DFT results

Within PBE, BiTaSe4 [Cm] is found to have a ⟨d⟩ from the Ta site to its 6 NNs of 2.624 Å.
Within WC, YInO3 [R32] (at the lattice parameters of YScO3) is found to have a computed Eg (direct) of 2.951 eV.
Within Tersoff (force field), GeSi5 [Pmma] (-2.4% [010] uniaxial strain) is found to have an average volume per atom of 20.2 Å3/atom.
PbSnSbF [Amm2] was studied in LDA, where its ΔEf equals -0.61 eV/atom.
Within r2SCAN, SnGe4Si [P2_1] (remark: doubtful: the gap is so narrow that the bands may be inverted) is found to have a reciprocal of the direction-averaged inverse hole effective mass of 0.082 mₑ.
Within LDA (VWN), B2 CuZr ((111)-plane biaxial strain: -1.5%) is found to have a net spin moment of 0.00 μB per atom.
Within PBE, Sn3GeSi [R3m] (-1% biaxial strain in the (0001) plane) is found to have a cell length a of 4.376 Å, a unit-cell edge length c of 54.31 Å, a ρ of 5.053 g/cm³, a nearest-neighbor distance averaged over all atoms of 2.625 Å, a shortest bond length from Sn to its first coordination sphere of 2.633 Å and a first-shell Sn bond distance (max.) of 2.886 Å.
Ag2MnFeF7 [Imma] was studied in PBE+U, where its largest local magnetic moment (spin contribution) equals 4.640 μ_B.
NiAl3 [P-6m2] was studied in PET-OMat-S (machine-learned potential), where its ΔEf equals -0.20 eV/atom. Experiment gives NiAl3 (orthorhombic, Pnma) a formation enthalpy of -36 kcal/mol (298 K).
TaNb2W4Al [P4/mmm] was studied in PET-MAD-S 1.6 (machine-learned potential), where its lowest zone-centre optic mode frequency (negative when imaginary) equals 119.3 cm^-1.
Cu4Al3 [C2/m] was studied in EAM (force field), where its average volume per atom equals 12.8 Å3/atom.
Within PBEsol, alpha-V2O5 is found to have an electron effective mass of 2.53 mₑ.
InGa3SeS3 [P3m1] (+1.6% biaxial strain in the (0001) plane, other dimensions held) was studied in GW (G0W0@PBE), where its computed Eg (direct) equals 1.694 eV.
InTe-II was studied in r2SCAN, where its electronic density of states near the Fermi level (within about 0.2 eV) equals 0.469 states/eV per atom.
Pb3SO6 [Cmcm] was studied in HSE06@PBE, where its computed Eg (direct) equals 3.865 eV.
Within SevenNet-l3i5 (machine-learned potential), Ga2Ir [P4/mmm] is found to have an incompressibility of 140 GPa.
Within r2SCAN+rVV10, W2Ta2S5Se3 [P3m1] is found to have an electronic density of states near the Fermi level (within about 0.4 eV) of 0.328 states/eV per atom.
MgCd2ZnTe4 [P3m1] was studied in PBEsol, where its stiffness matrix element C13 equals 27.64 GPa, its stiffness matrix element C33 equals 74.72 GPa, its stiffness matrix element C44 equals 11.77 GPa, its polycrystalline Poisson's ratio ν (Hill average) equals 0.345, its polycrystalline longitudinal elastic wave velocity vl equals 3.380 km s⁻¹ and its polycrystalline shear wave velocity equals 1.643 km s⁻¹.
Within PET-MAD-S 1.6 (machine-learned potential), Ga4P3N [P-43m] is found to have an average volume per atom of 17.7 Å3/atom.
ReLi2Cl6 [R-3] was studied in PBEsol (remark: not the ground state), where its reciprocal of the direction-averaged inverse hole effective mass equals 2.018 mₑ and its largest local magnetic moment (spin contribution) equals 2.450 μ_B.
AgCrSi2O6 [C2/c] was studied in PBE+U, where its largest local magnetic moment (spin contribution) equals 2.930 μ_B.
Mo2Ag2Cu [I4mm] was studied in RPBE, where its average volume per atom equals 16.0 Å3/atom.
Within PBEsol, Hf2TiVO8 [P-42m] is found to have a largest local magnetic moment (spin contribution) of 0.748 μ_B.
LaF3 [Pm-3m] was studied in PBE, where its lowest zone-centre optic mode frequency (negative when imaginary) equals 74.75 cm^-1, its mean clamped-ion dielectric constant equals 1.984, its static refractive index n(0) averaged over directions equals 1.409 and its optical birefringence (extraordinary minus ordinary) equals 0.000. In experiments on LaF3 (P-3c1), the refractive index is 1.615 (single crystal, at 442 nm, 300 K).
ScInAl2O6 [R3] ((10-10)-plane biaxial strain: +2%) was studied in SevenNet-0 (machine-learned potential), where its average volume per atom equals 10.6 Å3/atom.
B5N2As3 [Imm2] was studied in GFN1-xTB (tight binding), where its reciprocal of the direction-averaged inverse hole effective mass equals 0.293 mₑ, its modulus of rigidity (Hill average) equals 150.2 GPa and its modulus of elasticity (Hill average) equals 362.7 GPa.
Within SevenNet-0 (machine-learned potential), LuTaSe4 [P-4m2] is found to have a lowest zone-centre optic mode frequency (negative when imaginary) of 44.83 cm^-1.
Within TPSS, a sheet of ScGe2SbS5 (-2% biaxial strain in its plane) (remark: doubtful) is found to have an ionization potential of 6.33 eV.
Cd2HgZnS4 [P3m1] was studied in r2SCAN, where its ρ equals 5.332 g/cm³, its nearest-neighbor distance averaged over all atoms equals 2.470 Å, its cell length a equals 4.068 Å, its unit-cell edge length c equals 13.45 Å and its ⟨d⟩ from the S site to its 4 NNs equals 2.504 Å.
Within PBE, CTa2 [P-3m1] (at the lattice parameters of CV2) is found to have an electronic density of states near the Fermi level (within about 0.2 eV) of 0.369 states/eV per atom and a ⟨vF⟩ of 5.171 10⁵ m/s.
Within LDA, a 2D form of GeSb2SeTe3 (+0.5% uniaxial strain along the shortest lattice vector) (remark: doubtful) is found to have an EA of 5.01 eV.
Ge3Si7 [R3m] ((0001)-plane biaxial strain: -1.5%) was studied in PBE, where its cell length a equals 3.862 Å, its unit-cell edge length c equals 48.27 Å, its ρ equals 3.312 g/cm³, its nearest-neighbor distance averaged over all atoms equals 2.371 Å, its shortest bond length from Si to its first coordination sphere equals 2.362 Å and its first-shell Si bond distance (max.) equals 2.423 Å.